Q: What does rev-vdW-DF2 give for SiH3 adlayer/HfSi(210) (Si-terminated, b < c < a) (simulation cell of 1.07 nm² in the surface plane)?
A: The surface work function at 6.5 adsorbates/nm² is 4.77 eV, the average Bader charge per adsorbate at a coverage of 6.5 nm⁻² is -0.34 e, the surface work function at 8.4 adsorbates/nm² is 4.76 eV and the average Bader charge per adsorbate at a coverage of 8.4 nm⁻² is -0.27 e.